Calculated properties

the gas-phase dissociative electron attachment e⁻ + MnOBr → MnBr⁻ + O | B2GP-PLYP-D3(BJ)//ωB97X-D3(BJ) (remark: not checked against measurements) | thermodynamic threshold energy at 0 K 2.32 eV
surface reaction HI* + F* → HF* + I* on the Ru(0001) surface | harmonic transition-state theory on optB88-vdW//rev-vdW-DF2 (remark: the same calculation in rev-vdW-DF2 missed its lab check on barriers) | log10 k_b (s⁻¹ per site, unit coverages) at 300 °C 0.1
α-cristobalite SiO2(101) slab terminated by 4.9 single Si–OH groups per nm² of surface, etch step (*O)3Si(SH) + HF(g) + H2O(g) → (*O)3SiF + H2O(g) + H2S(g) (HF replacing SH, with H2O as the proton's relay), simulation box with 1.63 nm² in-plane area | HSE06-D3(BJ)//r²SCAN+rVV10 (remark: r2SCAN+rVV10 missed its lab check on barriers) | intrinsic activation barrier (referenced to the adsorbed reactants) 1.35 eV | transition-state energy relative to the separated reactants 0.09 eV | E(TS) − E(adsorbed products) 1.66 eV
amorphous In-Ga-Zn-O (In:Ga:Zn = 2:3:1), O atom (bonded to 1 In, 1 Ga and 1 Zn; 3.51 Å from the defect) at an O vacancy (charge +2; the missing O was bonded to 2 In, 1 Ga and 1 Zn; nearest metals Ga at 1.7 Å, Zn at 2.1 Å, In at 2.4 Å, In at 2.5 Å and In at 3.5 Å) | LAK on r²SCAN geometries (remark: such values missed their lab check; a learned potential made the glass; includes a lasting rearrangement of the glass) | ¹⁷O quadrupole coupling constant (C_Q) 4.46 MHz
beta-silicon nitride, carbon–carbon defect pair (C_{N}–C_{Si}), charge 0, spin 1/2, on the N site with 3 Si at a mean 1.73 Å, about Cs symmetry, nucleus: Si with 4 N at 1.72 to 1.77 Å, 4.03 Å from the atom with the most spin, mean of 2 alike | PBEsol on HSE06 geometries | net unpaired spin inside the atomic Voronoi polyhedron 0.003 electrons
Co–ring bond cleavage in adsorbed Co(cyclo[CCHCHCHCH]) on Co(0001), giving Co* and cyclo[CCHCHCHCH]* | rev-vdW-DF2 (remark: the saddle has no imaginary mode on a rigid slab) | d_TS(Co-C), breaking bond 3.24 Å | q_Bader(ads) at the TS -0.61 e | ZPE correction to the forward barrier -0.03 eV
cobalt monosilicide (CoSi) (space group P213), interstitial oxygen atom (O_{i}), at 1 bar O2, assuming no compound formation | RPBE on rescaled r²SCAN geometries (remark: not checked against measurements) | log10 of the oxygen solubility (atoms per host atom) at 100 °C -25.6 | log10 of the oxygen solubility (atoms per host atom) at 400 °C -16.4 | log10 of the oxygen solubility (atoms per host atom) at 800 °C -12.0
otherwise H-covered Si(001)-2×1, band of the bend of GeH bonded to Cl and two Si (the lower in wavenumber of 2 such; one mode per cell) at the reacting site before the step Cl* + H* → HCl(g) (with one atom from each of two neighbouring top atoms that aren't dimerised (GeH-Cl and GeH-H); each site atom also has an outer H), 2.4 nm² cell | rev-vdW-DF2 (remark: not checked against measurements) | infrared intensity per cell for polarization perpendicular to the surface 0.0 km/mol
sulfur adatom on nickel (111) | RPBE (remark: not checked against measurements) | atomic adsorption energy with respect to the isolated atom (negative means binding) -4.764 eV
the gas-phase reaction Sc(SMe)3 → Sc(SMe)2 + SMe | PBE0-D3(BJ) (remark: not checked against measurements) | bond dissociation enthalpy at 298 K 361.7 kJ mol⁻¹ | reaction entropy at a temperature of 298 K and a pressure of 1 bar 159 J/(mol K)
Hf2Co (space group Fd-3m), r2SCAN-relaxed structure | LAK | ρλ at constant λ 24.5 ×10⁻¹⁶ Ω m²
gaseous Ti(SiH3)4, name: tetrakis(silyl)titanium | B2GP-PLYP-D3(BJ)//ωB97X-D3(BJ) (remark: not checked against measurements) | ionization energy (adiabatic, cation rearranged) 5.41 eV | vertical electron affinity EA_v 2.32 eV | adiabatic EA 2.71 eV | vertical detachment energy of the anion 2.96 eV